r2SCAN+rVV10 gives a surface Si atom (bonded to H and 3 Si; level with the surface's top heavy atom; one of 8 alike) of silicon (100) surface in the 2×1 reconstruction with one hydrogen atom bonded to each dimer atom an interatomic distance between bonded Si and H atoms of 1.49 angstrom, a smallest bond length d(Si–Si) of 2.36 angstrom and a max. Si-Si bond distance of 2.41 angstrom.